Simulation summary

Compound; Case; Method; Remark; Result
InGaZnO₄ (R3m) containing 1.4×10²¹ cm⁻³ of As_Ga defects (11.1% of Ga sites); crystal with Ga and Zn in separate layers, periodic array of neutral dopants, at the undoped r2SCAN lattice, site symmetry m, no spin-orbit coupling; TASK on r2SCAN geometries; "not checked against measurements; another form is close in energy, and other methods may prefer it"; "band velocity relative to the undoped band's (corrected for the array's band folding, conduction band, at the level that one electron per dopant would reach) 0.90; spectral weight kept by the unfolded band (conduction band, at the level that one electron per dopant would reach) 83 %; share of the band on As (conduction band, at the level that one electron per dopant would reach) 3.2 %; share of the band on the replaced atom before doping (conduction band, at the level that one electron per dopant would reach) 2.1 %"
tin-doped AlP (F-43m) with a dopant concentration of 3.8×10²⁰ atoms/cm³ (1.56% of the aluminum replaced); periodic array of neutral dopants, at the undoped r2SCAN lattice, no spin-orbit coupling; HSE06 on r2SCAN geometries; not checked against measurements; "band velocity relative to the undoped band's (corrected for the array's band folding, at the Fermi surface) 0.99; spectral weight kept by the unfolded band (at the Fermi surface) 98 %; share of the band on Sn (at the Fermi surface) 3.9 %; share of the band on the replaced atom before doping (at the Fermi surface) 0.8 %"
gallium-doped InSb (F-43m) with a dopant concentration of 4.5×10²⁰ atoms/cm³ (3.12% of the indium replaced); periodic array of neutral dopants, at the undoped r2SCAN+rVV10 lattice, no spin-orbit coupling; LAK on r2SCAN geometries; not checked against measurements; "band velocity relative to the undoped band's (corrected for the array's band folding, conduction band, at the level that one electron per dopant would reach) 1; spectral weight kept by the unfolded band (conduction band, at the level that one electron per dopant would reach) 99 %; share of the band on Ga (conduction band, at the level that one electron per dopant would reach) 3.0 %; share of the band on the replaced atom before doping (conduction band, at the level that one electron per dopant would reach) 1.7 %"
F-43m phase of InP with Hg-for-In substitution at 6.25% of the In positions (doping level 1.2×10²¹ cm⁻³); periodic array of neutral dopants, at the undoped r2SCAN+rVV10 lattice, no spin-orbit coupling; LAK on r2SCAN geometries; not checked against measurements; "band velocity relative to the undoped band's (corrected for the array's band folding, at the Fermi surface) 1.01; spectral weight kept by the unfolded band (at the Fermi surface) 73 %; share of the band on Hg (at the Fermi surface) 8.5 %; share of the band on the replaced atom before doping (at the Fermi surface) 1.7 %"
InP (F-43m) with C on 1.56% of the In sites (3.1×10²⁰ cm⁻³); periodic array of neutral dopants, at the undoped r2SCAN+rVV10 lattice, site symmetry 3m, no spin-orbit coupling; TASK on r2SCAN geometries; "not checked against measurements; another form is close in energy, and other methods may prefer it"; "band velocity relative to the undoped band's (corrected for the array's band folding, conduction band, at the level that one electron per dopant would reach) 0.97; spectral weight kept by the unfolded band (conduction band, at the level that one electron per dopant would reach) 62 %; share of the band on C (conduction band, at the level that one electron per dopant would reach) 0.5 %; share of the band on the replaced atom before doping (conduction band, at the level that one electron per dopant would reach) 0.9 %"
GaAlAs₂:S (P-4m2, [S] = 6.8×10²⁰ cm⁻³, 3.12% of As sites); ordered alloy, periodic array of neutral dopants, at the undoped r2SCAN lattice, no spin-orbit coupling; TASK on r2SCAN geometries; not checked against measurements; "band velocity relative to the undoped band's (corrected for the array's band folding, at the Fermi surface) 0.96; spectral weight kept by the unfolded band (at the Fermi surface) 83 %; share of the band on S (at the Fermi surface) 4.4 %; share of the band on the replaced atom before doping (at the Fermi surface) 1.2 %"
InGaZnO₄ (R3m) containing 3.1×10²¹ cm⁻³ of Br_O defects (6.25% of O sites); crystal with Ga and Zn in separate layers, periodic array of neutral dopants, site beside 1 Ga and 3 Zn, at the undoped r2SCAN lattice, site symmetry 3m, no spin-orbit coupling; TASK on r2SCAN geometries; "not checked against measurements; the structure may be peculiar to so small a cell; the mass is rough, as the band is strongly mixed"; band velocity relative to the undoped band's (corrected for the array's band folding, at the Fermi surface) 0.92
BAs (F-43m) with Se on 3.12% of the As sites (1.1×10²¹ cm⁻³); periodic array of neutral dopants, at the undoped r2SCAN lattice, no spin-orbit coupling; TASK on r2SCAN geometries; not checked against measurements; "band velocity relative to the undoped band's (corrected for the array's band folding, at the Fermi surface) 0.95; spectral weight kept by the unfolded band (at the Fermi surface) 86 %; share of the band on Se (at the Fermi surface) 7.0 %; share of the band on the replaced atom before doping (at the Fermi surface) 1.8 %"
heavily tantalum-doped ZnO (P63mc, 6.25% of the zinc replaced, 2.6×10²¹ dopant atoms/cm³); periodic array of neutral dopants, at the undoped r2SCAN lattice, site symmetry 1, no spin-orbit coupling; HSE06 on r2SCAN geometries; "not checked against measurements; the host is distorted throughout the cell; another form is close in energy, and other methods may prefer it; its carriers are neither clearly free nor bound"; "band velocity relative to the undoped band's (corrected for the array's band folding, conduction band, at the level that one electron per dopant would reach) 0.86; spectral weight kept by the unfolded band (conduction band, at the level that one electron per dopant would reach) 53 %; share of the band on Ta (conduction band, at the level that one electron per dopant would reach) 16 %; share of the band on the replaced atom before doping (conduction band, at the level that one electron per dopant would reach) 2.7 %"
heavily aluminum-doped GaN (P63mc, 2.78% of the gallium replaced, 1.2×10²¹ dopant atoms/cm³); periodic array of neutral dopants, at the undoped r2SCAN lattice, no spin-orbit coupling; HSE06 on r2SCAN geometries; not checked against measurements; "band velocity relative to the undoped band's (corrected for the array's band folding, conduction band, at the level that one electron per dopant would reach) 1; spectral weight kept by the unfolded band (conduction band, at the level that one electron per dopant would reach) 100 %; share of the band on Al (conduction band, at the level that one electron per dopant would reach) 0.4 %; share of the band on the replaced atom before doping (conduction band, at the level that one electron per dopant would reach) 1.0 %"
heavily bismuth-doped GaN (P63mc, 2.78% of the nitrogen replaced, 1.2×10²¹ dopant atoms/cm³); periodic array of neutral dopants, at the undoped r2SCAN lattice, no spin-orbit coupling; HSE06 on r2SCAN geometries; not checked against measurements; "band velocity relative to the undoped band's (corrected for the array's band folding, conduction band, at the level that one electron per dopant would reach) 0.98; spectral weight kept by the unfolded band (conduction band, at the level that one electron per dopant would reach) 87 %; share of the band on Bi (conduction band, at the level that one electron per dopant would reach) 0.8 %; share of the band on the replaced atom before doping (conduction band, at the level that one electron per dopant would reach) 1.8 %"
MgZnO₂(Pmc21):Ce_Zn 6.25%, 1.3×10²¹ cm⁻³; ordered alloy, periodic array of neutral dopants, at the undoped r2SCAN lattice, no spin-orbit coupling; LAK on r2SCAN geometries; not checked against measurements; "band velocity relative to the undoped band's (corrected for the array's band folding, at the Fermi surface) 0.92; spectral weight kept by the unfolded band (at the Fermi surface) 84 %; share of the band on Ce (at the Fermi surface) 13 %; share of the band on the replaced atom before doping (at the Fermi surface) 2.0 %"
heavily sulfur-doped InN (P63mc, 6.25% of the nitrogen replaced, 2.0×10²¹ dopant atoms/cm³); periodic array of neutral dopants, at the undoped r2SCAN lattice, no spin-orbit coupling; TASK on r2SCAN geometries; not checked against measurements; "band velocity relative to the undoped band's (corrected for the array's band folding, at the Fermi surface) 0.99; spectral weight kept by the unfolded band (at the Fermi surface) 91 %; share of the band on S (at the Fermi surface) 1.7 %; share of the band on the replaced atom before doping (at the Fermi surface) 3.9 %"
silicon-doped GaSb (F-43m) with a dopant concentration of 5.5×10²⁰ atoms/cm³ (3.12% of the gallium replaced); periodic array of neutral dopants, at the undoped r2SCAN+rVV10 lattice, no spin-orbit coupling; TASK on r2SCAN geometries; not checked against measurements; "band velocity relative to the undoped band's (corrected for the array's band folding, at the Fermi surface) 0.98; spectral weight kept by the unfolded band (at the Fermi surface) 85 %; share of the band on Si (at the Fermi surface) 5.0 %; share of the band on the replaced atom before doping (at the Fermi surface) 1.5 %"
2H-WSe2 (P63/mmc) with S on 1% of the Se sites (3.2×10²⁰ cm⁻³); bulk layered crystal, periodic array of neutral dopants, at the undoped r2SCAN+rVV10 lattice, no spin-orbit coupling; r2SCAN on r2SCAN+rVV10 geometries; not checked against measurements; "band velocity relative to the undoped band's (corrected for the array's band folding, conduction band, at the level that one electron per dopant would reach) 0.99; spectral weight kept by the unfolded band (conduction band, at the level that one electron per dopant would reach) 100 %; share of the band on S (conduction band, at the level that one electron per dopant would reach) 0.3 %; share of the band on the replaced atom before doping (conduction band, at the level that one electron per dopant would reach) 0.3 %"
F-43m phase of ZnTe with Br-for-Te substitution at 6.25% of the Te positions (doping level 1.1×10²¹ cm⁻³); periodic array of neutral dopants, at the undoped r2SCAN+rVV10 lattice, no spin-orbit coupling; TASK on r2SCAN geometries; "not checked against measurements; the band is ill-defined at some k-points; the mass is rough, as the band is strongly mixed"; band velocity relative to the undoped band's (corrected for the array's band folding, at the Fermi surface) 0.91